Calculated properties

WC gives LiBaBi [#129] (remark: doubtful: it includes the strain energy of another functional's geometry) an E_form of -0.9 eV atom⁻¹.